MACE-MPA-0+D3(BJ) (machine-learned potential) predicts that 1T-HfSe2 (space group #164) (uniaxially strained by +4.5% along [1-100]) has an atomic volume of 24.7 Å³ per atom.